Computed values

Q: What does r2SCAN give for ScBi3Ru2O9 in C2/m (at 10 GPa)?
A: The calculated band gap is 0.00 eV.

Q: What does r2SCAN give for Sc8Fe3RuPd4 in I4/mmm ([001] axis strained uniaxially by -0.5%)?
A: The calculated band gap is 0.00 eV.

Q: What does LDA give for HfZrSn2S8 in P2/m (remark: doubtful: the gap is so narrow that the bands may be crossed or inverted)?
A: The calculated band gap is 0.08 eV.

Q: What does GFN1-xTB (tight binding) give for NbSe2 in P6_3/mmc (-3% biaxial (0001) strain at constant perpendicular cell length)?
A: The calculated band gap is 0.00 eV.
Measurements on unstrained NbSe2 (trigonal prismatic polymorph) find a band gap of 0 eV (a metal, no gap).

Task: estimate the HSE06 result for Mg4Pt3Zn in P4/mmm.
Answer: calculated band gap 0.00 eV

Task: estimate the TM result for V4Al3 in I4/mmm.
Answer: calculated band gap 0.00 eV

Task: estimate the HSE06 result for Fe2PdAlC in P4/mmm.
Answer: calculated band gap 0.00 eV

Task: estimate the M06-SX result for C6H8N2O4 in P2_1/c.
Answer: calculated band gap 4.74 eV

Task: estimate the B3LYP result for CdLa2MnO6 in R-3.
Answer: calculated band gap 3.96 eV

Task: estimate the HSEsol result for W7Co6 in R-3m (-2.4% biaxial strain in the (10-10) plane).
Answer: calculated band gap 0.00 eV

Task: estimate the SCAN+rVV10 result for In8Bi2AsP3 in Pm.
Answer: calculated band gap 0.00 eV

Q: What does HSE06 give for Mo2SSe3 in P1?
A: The calculated band gap is 0.00 eV.